Calculated properties

Calculations on a neutral Zn vacancy (6-fold site) in LaAu9Zn3 [P-1] (26-atom cell, from the pure elements) with HSE06 (remark: doubtful: it includes the strain energy of another functional's geometry) yield an energy of formation of 0.94 eV.
Calculations on a neutral missing hydrogen atom (v_H) in Fr2PtH4 [I4/mmm] (28-atom host supercell, chemical potentials taken from the elemental phases) with r2SCAN yield an energy of formation of 1.44 eV.
Calculations on a neutral missing aluminum atom (v_Al) (site 1 of 3) in ordered Ga0.25Al0.75Sb [Pm] (32-atom host supercell, chemical potentials taken from the elemental phases) with r2SCAN+rVV10 yield an energy of formation of 2.90 eV.
Calculations on the neutral tellurium self-interstitial (Te_i) in Cu6NbWTe8 [P-4m2] (32-atom host supercell, chemical potentials taken from the elemental phases) with HSE06 (remark: doubtful: it includes the strain energy of another functional's geometry) yield an energy of formation of 2.16 eV.